Calculated properties

r2SCAN run on Sr2PtZn7 (space group P-4m2, #115), Xe_i⁰ center, 30-atom cell finished: largest shift of a host atom = 0.803 Å
PBEsol run on ordered BaAl2Si1.5Ge0.5 (space group C222, #21), As_Si center (5-fold site), 1 in 9 finished: density of states within about 0.4 eV of the Fermi level = 0.386 states/eV per atom
PET-OMat-S (machine-learned potential) run on Pt2Ni3CuAl6 (space group Amm2, #38), V_Al⁰ center (next to 6 Al, 4 Ni and 4 Pt), 24-atom cell, from the pure elements finished: formation energy = 1.8 eV
HSE06 run on ScPdIn2 (space group Cmcm, #63) finished: density of states within about 0.2 eV of the Fermi level = 0.329 states/eV per atom